DFT results

compound & symmetry & method & result \\
\hline
Mg16TaNb31O96 & P1 & r2SCAN & volumetric mass density 5.06 g cm⁻³; energy relative to competing phases 0 meV/atom; atomisation energy per atom 6.52 eV/atom \\
LaMg$_6$Ge$_2$ (lanthanum magnesium germanide) & P4/mmm, no. 123 & r2SCAN & compression modulus 52 GPa \\